Within r²SCAN, Al2SbAs in I-42d is found to have a crystallographic density D_x of 4.01 g/cm3, a ΔE vs. competing phases of 20 meV per atom and a cohesive energy per atom of 3.58 eV per atom.
Measurements on S4N2 (phase not stated) find a density of 2.21 g/cm³. Within r2SCAN+rVV10, S4N2 in P42nm is found to have a crystallographic density D_x of 2.24 g/cm3, a ΔE vs. competing phases of 435 meV per atom and a cohesive energy per atom of 3.21 eV per atom.
Ta5W4 in I4/mmm was studied in r²SCAN, where its crystallographic density D_x equals 17.87 g/cm3, its ΔE vs. competing phases equals 8 meV per atom, its cohesive energy per atom equals 8.05 eV per atom and its electronic density of states at the Fermi level N(E_F) equals 0.83 per eV per atom.
HfS2I2 in C2/m was studied in r2SCAN+D4, where its crystallographic density D_x equals 5.19 g/cm3 and its ΔE vs. competing phases equals 35 meV per atom.
When Bi2WO6 (Pca21) is measured, the density is 9.5 g/cm³. Bi2WO6 (bismuth tungstate) in Aea2 was studied in HSE, where its crystallographic density D_x equals 9.12 g/cm3.
Y10Ta4O25 in Pm was studied in r2SCAN+rVV10, where its crystallographic density D_x equals 6.63 g/cm3, its ΔE vs. competing phases equals 46 meV per atom and its cohesive energy per atom equals 7.50 eV per atom.
MnGa3 in P42/mnm was studied in r²SCAN, where its crystallographic density D_x equals 6.61 g/cm3, its ΔE vs. competing phases equals 66 meV per atom, its cohesive energy per atom equals 3.03 eV per atom and its electronic density of states at the Fermi level N(E_F) equals 0.14 per eV per atom.
Within r²SCAN, TiAl4C4 in P-3m1 is found to have a crystallographic density D_x of 3.38 g/cm3, a ΔE vs. competing phases of 51 meV per atom, a cohesive energy per atom of 5.84 eV per atom and an electronic density of states at the Fermi level N(E_F) of 0.14 per eV per atom.
LaZrPd6 in P4/mmm was studied in r²SCAN, where its crystallographic density D_x equals 10.46 g/cm3, its ΔE vs. competing phases equals 5 meV per atom, its cohesive energy per atom equals 5.10 eV per atom and its electronic density of states at the Fermi level N(E_F) equals 0.20 per eV per atom.
Experiment gives NaAlO2 (Pna21) a density of 2.69 g/cm³. Within r2SCAN+rVV10, beta-sodium aluminate is found to have a crystallographic density D_x of 2.80 g/cm3, a ΔE vs. competing phases of -95 meV per atom and a cohesive energy per atom of 5.49 eV per atom.
La5IrSe4 in I4/mmm was studied in r2SCAN+rVV10, where its crystallographic density D_x equals 7.15 g/cm3, its ΔE vs. competing phases equals 22 meV per atom, its cohesive energy per atom equals 5.90 eV per atom and its electronic density of states at the Fermi level N(E_F) equals 0.59 per eV per atom.
Within r2SCAN+rVV10, Y4C5 in Pbam is found to have a crystallographic density D_x of 4.81 g/cm3, a ΔE vs. competing phases of 3 meV per atom, a cohesive energy per atom of 6.70 eV per atom and an electronic density of states at the Fermi level N(E_F) of 0.35 per eV per atom.
YSiH in Cmcm was studied in r²SCAN, where its crystallographic density D_x equals 4.34 g/cm3, its ΔE vs. competing phases equals -41 meV per atom, its cohesive energy per atom equals 4.49 eV per atom and its electronic density of states at the Fermi level N(E_F) equals 0.13 per eV per atom.
Within r²SCAN, Zr2Fe3Si in P63/mmc is found to have a crystallographic density D_x of 7.15 g/cm3, a ΔE vs. competing phases of -4 meV per atom, a cohesive energy per atom of 5.46 eV per atom and an electronic density of states at the Fermi level N(E_F) of 0.43 per eV per atom.
Within r2SCAN+rVV10, GaAlSb2 in I-42d is found to have a crystallographic density D_x of 4.90 g/cm3, a ΔE vs. competing phases of 3 meV per atom and a cohesive energy per atom of 3.31 eV per atom.
Within r2SCAN+U, Fe5O(PO4)3 in P21/m is found to have a crystallographic density D_x of 3.74 g/cm3 and a ΔE vs. competing phases of 51 meV per atom.
PbZn2SiN4 in Pmn21 was studied in r²SCAN, where its crystallographic density D_x equals 7.17 g/cm3, its ΔE vs. competing phases equals 216 meV per atom and its cohesive energy per atom equals 3.97 eV per atom.
Within r²SCAN, Hg2Ge2AsP3 in C2 is found to have a crystallographic density D_x of 6.42 g/cm3, a ΔE vs. competing phases of 22 meV per atom and a cohesive energy per atom of 2.72 eV per atom.
Within r²SCAN, PrGeO in R-3m is found to have a crystallographic density D_x of 6.30 g/cm3 and a ΔE vs. competing phases of -51 meV per atom.
In3AsTe6 in P-1 was studied in r2SCAN+rVV10, where its crystallographic density D_x equals 5.89 g/cm3, its ΔE vs. competing phases equals 45 meV per atom and its cohesive energy per atom equals 2.88 eV per atom.
CuPdSbS3 in P212121 was studied in r2SCAN+rVV10, where its crystallographic density D_x equals 5.48 g/cm3, its ΔE vs. competing phases equals -27 meV per atom and its cohesive energy per atom equals 3.85 eV per atom.
Within r²SCAN, BaIn2Te2S2 in Cccm is found to have a crystallographic density D_x of 4.75 g/cm3, a ΔE vs. competing phases of 43 meV per atom and a cohesive energy per atom of 3.59 eV per atom.
BaBiBS4 in C2/m was studied in r²SCAN, where its crystallographic density D_x equals 4.50 g/cm3, its ΔE vs. competing phases equals -4 meV per atom and its cohesive energy per atom equals 4.28 eV per atom.
Within r²SCAN, MgNiP in Pnma is found to have a crystallographic density D_x of 4.71 g/cm3, a ΔE vs. competing phases of 21 meV per atom, a cohesive energy per atom of 3.90 eV per atom and an electronic density of states at the Fermi level N(E_F) of 0.43 per eV per atom.
As measured, ThSe (NaCl type, Fm-3m) has a density of 10.18 g/cm³ (X-ray density, X-ray diffraction). ThSe in P4/nmm was studied in r²SCAN, where its crystallographic density D_x equals 9.81 g/cm3, its ΔE vs. competing phases equals -58 meV per atom, its cohesive energy per atom equals 5.96 eV per atom and its electronic density of states at the Fermi level N(E_F) equals 0.64 per eV per atom.
SrSnGeO5 in P-1 was studied in r2SCAN+rVV10, where its crystallographic density D_x equals 5.59 g/cm3, its ΔE vs. competing phases equals -24 meV per atom and its cohesive energy per atom equals 5.33 eV per atom.
Experimentally, LiBO2 (P21/c) has a density of 2.18 g/cm³. Within r2SCAN+rVV10, γ-lithium metaborate is found to have a crystallographic density D_x of 2.92 g/cm3, a ΔE vs. competing phases of -42 meV per atom and a cohesive energy per atom of 6.01 eV per atom.
BiInTe in P-3m1 was studied in HSE, where its crystallographic density D_x equals 6.60 g/cm3 and its ΔE vs. competing phases equals 27 meV per atom.
Within r²SCAN, Fe5Al4Si in C2/m is found to have a crystallographic density D_x of 5.81 g/cm3, a ΔE vs. competing phases of 65 meV per atom, a cohesive energy per atom of 4.43 eV per atom and an electronic density of states at the Fermi level N(E_F) of 0.67 per eV per atom.
Ti2NbHg in P4/mmm was studied in r²SCAN, where its crystallographic density D_x equals 8.93 g/cm3, its ΔE vs. competing phases equals 13 meV per atom, its cohesive energy per atom equals 4.16 eV per atom and its electronic density of states at the Fermi level N(E_F) equals 1.05 per eV per atom.
Within r²SCAN, Ti5O in C2/m is found to have a crystallographic density D_x of 4.76 g/cm3, a ΔE vs. competing phases of 24 meV per atom, a cohesive energy per atom of 5.38 eV per atom and an electronic density of states at the Fermi level N(E_F) of 0.60 per eV per atom.
Within HSE, Nb2O3 (niobium(III) oxide) in C2/c is found to have a crystallographic density D_x of 6.97 g/cm3 and a ΔE vs. competing phases of 65 meV per atom.